{"formula": "tetragonal MgCdSi2As4", "sg": "I-4", "xc": "GW (G₀W₀@r2SCAN)", "computed E_g (direct) [eV]": 2.12, "quasiparticle weight at the valence band maximum": 0.77, "CBM quasiparticle weight Z": 0.79, "computed fundamental gap including spin–orbit effects [eV]": 2.04, "computed minimum direct band gap with spin-orbit coupling [eV]": 2.07}
{"formula": "CsSrAs", "sg": "Pnma", "xc": "r2SCAN+rVV10", "computed E_g (direct) [eV]": 1.90}
{"formula": "tetragonal Ba11Os4O24", "sg": "I41/a", "xc": "HSE", "computed E_g (direct) [eV]": 1.34}
{"formula": "LuAgP2S6", "sg": "P-31c", "xc": "r2SCAN+rVV10", "computed E_g (direct) [eV]": 2.60}
{"formula": "hexagonal BaFe12O19", "sg": "P63/mmc", "xc": "HSE", "computed E_g (direct) [eV]": 3.10}
{"formula": "rhombohedral Cd2VCl6", "sg": "R-3", "xc": "HSE", "computed E_g (direct) [eV]": 3.15}
{"formula": "monoclinic Ce(IO3)3", "sg": "P21/c", "xc": "HSE", "computed E_g (direct) [eV]": 3.15}
{"formula": "cubic Ag2HfTeO6", "sg": "Fm-3m", "xc": "HSE", "computed E_g (direct) [eV]": 3.69, "computed fundamental gap including spin–orbit effects [eV]": 3.32, "computed minimum direct band gap with spin-orbit coupling [eV]": 3.69}